{"compound": "reaction AlH2(acac)* → AlH(acac)* + H* on Al/Cu-terminated θ-CuAl2(101)", "system": "acac: acetylacetonate", "method": "rev-vdW-DF2", "remark": "the surface itself rearranges", "Al-H bond length in the transition state (breaking bond) [Å]": 1.92, "magnitude of the imaginary vibrational wavenumber at the saddle point, slab kept rigid [cm⁻¹]": 116, "Bader charge on the adsorbate in the transition state (net) [e]": -1.20, "zero-point energy correction to the forward activation energy [eV]": -0.04}
{"compound": "reaction AlH(Cp)* → Al(Cp)* + H* on Al-terminated NiAl(100)", "method": "rev-vdW-DF2", "Al-H bond length in the transition state (breaking bond) [Å]": 2.78, "magnitude of the imaginary vibrational wavenumber at the saddle point, slab kept rigid [cm⁻¹]": 550, "Bader charge on the adsorbate in the transition state (net) [e]": -3.20, "zero-point energy correction to the forward activation energy [eV]": -0.08}
{"compound": "AlH(CH₃)₂(ads) → Al(CH₃)₂(ads) + H(ads) on Al₃Ti(110) (Al termination, F precoverage 15.0 nm⁻²)", "system": "A = 1.4 nm²", "method": "rev-vdW-DF2", "remark": "the layer has a lower arrangement that the search missed; the saddle has no imaginary mode on a rigid slab; the surface itself rearranges; may include a further rebuilding of the surface", "Al-H bond length in the transition state (breaking bond) [Å]": 2.32, "Bader charge on the adsorbate in the transition state (net) [e]": 0.18, "zero-point energy correction to the forward activation energy [eV]": -0.04}
{"compound": "AlH₃I* + Cu* → AlH₂I* + CuH* on η2-CuAl(001) (axes b < c < a) with mixed Al/Cu termination", "method": "rev-vdW-DF2", "remark": "the saddle is only one stage's, and another may be higher; DFT didn't follow the whole path", "Al-H bond length in the transition state (breaking bond) [Å]": 3.05, "TS H···Cu distance (bond formation) [Å]": 1.63, "magnitude of the imaginary vibrational wavenumber at the saddle point, slab kept rigid [cm⁻¹]": 365, "Bader charge on the adsorbate in the transition state (net) [e]": -1.31, "zero-point energy correction to the forward activation energy [eV]": -0.09}
{"compound": "AlHF* dissociation to AlF* + H* on the RuAl(110) surface exposing both Al and Ru", "method": "rev-vdW-DF2", "Al-H bond length in the transition state (breaking bond) [Å]": 2.45, "magnitude of the imaginary vibrational wavenumber at the saddle point, slab kept rigid [cm⁻¹]": 361, "Bader charge on the adsorbate in the transition state (net) [e]": 0.76, "zero-point energy correction to the forward activation energy [eV]": -0.04}